Formula, Case, Theory, Remark, Result
uncovered (111) face of copper, "surface Cu atom (bonded to 9 Cu, and to 2 C of the adsorbate; 0.2 Å above the adsorbate-free surface's top heavy atom) beside the adsorbed product of the step C5H5* → C5H4* + H* (earlier: Cp is adsorbed alone), adsorbed at a surface density of 1.14 × 10¹⁴ per cm²", PBEsol ΔSCF on r²SCAN+rVV10 geometries, "its lab check passed, but had no case like this; the product may have lower forms", "core-level Cu 2p3/2 binding energy (from the Fermi level, calibrated to one measured line) 932.58 eV; core-level Cu 2p3/2 binding-energy shift (relative to the substrate's own line) -0.24 eV"
bare Cu2O(111), "surface Cu atom (bonded to O, and to C, O and Mo of the adsorbate; 0.7 Å below the adsorbate-free surface's top heavy atom) beside intact adsorbed Mo(CO)6, coverage 0.81 per nm²", HSE06 ΔSCF on r²SCAN+rVV10 geometries, "its lab check passed, but had no case like this; another termination may be more stable; the surface is metastable, as it has a lower form; partly dissociated, with a bond stretched by over 18%; includes a rearrangement of the slab; its calibration, in a metal, may not carry over; a bond of the surface opens; less sure for a transition metal in a compound", "core-level Cu 2p3/2 binding energy (from the vacuum level of the adsorbate-free surface, calibrated to one measured line) 938.21 eV"